{"compound": "trigonal TiSn2S2Se4", "space_group": "No. 164", "method": "r²SCAN+D3(BJ)", "volume per atom [Å^3/atom]": 23.9}